Simulation summary

formula, space group, functional, onset of direct absorption at 1 per μm [eV], calculated onset above band gap [eV], onset of direct absorption at 10 per μm [eV], direct absorption at 589 nm [per μm], efficiency of an ideal solar cell 0.5 μm thick by direct absorption [%]
Cs2(NH3)H2, Cm, r2SCAN shifted to the HSE06 gap, 4.00, 0.08, 4.33, 0.00, 0.0
SrZnOS, Cmc21, r2SCAN shifted to the HSE06 gap, 3.83, 0.03, 4.75, 0.00, 0.2
cobalt fluoroborate (Co(BF₄)₂), C2/c, r2SCAN+U+rVV10 shifted to the HSE06 gap, 6.06, 0.56, 7.73, 0.00, 0.0
C12H6CdF2N2O4, C2/c, r2SCAN+rVV10 shifted to the HSE06 gap, 4.87, 0.22, 5.13, 0.00, 0.0
K3La2AcS6, C2/m, r2SCAN+rVV10 shifted to the HSE06 gap, 3.79, 0.21, 3.91, 0.00, 0.3
C₁₀H₁₈CuN₄O₁₄P₄, P1̄, r2SCAN+rVV10 shifted to the HSE06 gap, 4.73, 0.82, 4.93, 0.00, 0.0
C₁₀H₁₅NO₂S, P2₁, r2SCAN+rVV10 shifted to the HSE06 gap, 6.16, 0.02, 6.26, 0.00, 0.0
rubidium calcium fluorocarbonate (RbCa(CO₃)F), P6̄2m, r2SCAN shifted to the HSE06 gap, 7.92, 1.72, 8.54, 0.00, 0.0
Fe₂NaRbCl₈, C2/m, r2SCAN+U+rVV10 shifted to the HSE06 gap, 3.73, 0.07, 3.88, 0.00, 0.5
ZnTl₂CsF₅, I4/mcm, r2SCAN shifted to the HSE06 gap, 4.57, 0.34, 5.33, 0.00, 0.0
C₁₄H₁₄N₄S₂, P2₁/c, r2SCAN+rVV10 shifted to the HSE06 gap, 3.25, 0.50, 3.68, 0.00, 2.7
actinium(III) iodide (AcI₃), P6₃/m, r2SCAN+rVV10 shifted to the HSE06 gap, 4.23, 0.51, 4.74, 0.00, 0.0